| crystal | system | theory | remark | result |
|---|---|---|---|---|
| dysprosium-doped tetragonal ZrO2 (space group P42/nmc) with Dy on 12.5% of its cation sites and compensating vacancies on 3.12% of its O sites | no applied stress, one SQS realization with cell contents Zr28Dy4O62 | HSE06 hybrid DFT | the same calculation in r2SCAN+rVV10 missed its lab check; the tetragonal cell is distorted, and is tetragonal only on average | average clamped static dielectric constant 34.1; lowest principal static dielectric constant at constant strain 30.3; ε2^S (static, ε1^S ≤ ε2^S ≤ ε3^S, principal values) 33.7; highest principal component of the static clamped-strain permittivity 38.2 |
| bare Mo(110) | ordered monolayer of the sulfonic acid C18H38O3S (R-SO3H → RSO3* + ½ H2, R = octadecyl), 4.77 molecules per nm², 1 per cell | optB88-vdW on rev-vdW-DF2 geometries | not checked against measurements; noisy by about 0.05 eV | Φ_bare 4.85 eV |
| free-standing (101) slab of polar orthorhombic (Pca21) HfO2 with 8 cation layers | polar axis: c, biaxial strain: +1.5%, adsorbates: none | r2SCAN+rVV10 | not checked against measurements; it may have no barrier to the lower form; only metastable; the k-mesh can miss a band edge | ionization potential E_vac − E_VBM at the positively polarized surface 4.66 eV; ionization potential of the negatively polarized surface 6.78 eV; electron affinity χ of the positively poled surface 1.86 eV; electron affinity of the negative polar surface 3.98 eV; calculated bandgap energy (counting any surface states) 2.80 eV |
| the aqueous cleavage of the Si-N bond of Si(OH)3-N(CH3)2 (a cluster model of SiCN) by water | 3 further explicit waters, in pure water, associative path | PBE0-D3(BJ)/SMD//B3LYP-D4 | this method missed its lab check | free energy of the pre-reaction complex with respect to the isolated reactants at 25 °C -4.5 kJ mol⁻¹; relative Gibbs free energy of TS1 (Si-O bond forming and 2 H transfers, 25 °C, separated reactants set to zero) 47.3 kJ mol⁻¹; Gibbs energy of the addition intermediate at 25 °C measured from the isolated reactants -12.7 kJ mol⁻¹; G(TS2) − G(separated reactants) for Si–N bond breaking with H transfer at 25 °C 1.5 kJ mol⁻¹; ΔGPC relative to isolated reactants (T = 25 °C) -57.8 kJ mol⁻¹ |